Calculated properties

In1 N1 Ti3 [Pm-3m]; r²SCAN; L* (CIELAB colour) 77; a* -2; yellowness (b*) -3; CIELAB chroma C* 4
Fe1 Rh3 Ti8 [P4/mmm]; r²SCAN; L* (CIELAB colour) 83; a* -3; yellowness (b*) 6; CIELAB chroma C* 6
Cu1 Pt4 Se8 [F-43m]; r²SCAN; L* (CIELAB colour) 73; a* -2; yellowness (b*) -4; CIELAB chroma C* 5
Y4TeS2 [R-3m]; r2SCAN+rVV10; L* (CIELAB colour) 73; a* -1; yellowness (b*) 20; CIELAB chroma C* 20
Ag1 Li2 Sn1 [Fm-3m]; r²SCAN; L* (CIELAB colour) 77; a* 4; yellowness (b*) -19; CIELAB chroma C* 19
Pd6Cu5Se [Immm]; r²SCAN; L* (CIELAB colour) 81; a* 0.00; yellowness (b*) 5; CIELAB chroma C* 5
Cu2 Sn1 Y1 [P63/mmc]; r²SCAN; L* (CIELAB colour) 73; a* -2; yellowness (b*) -9; CIELAB chroma C* 9
TaNbMo2 [F-43m]; r²SCAN; L* (CIELAB colour) 82; a* 0.00; yellowness (b*) 1; CIELAB chroma C* 1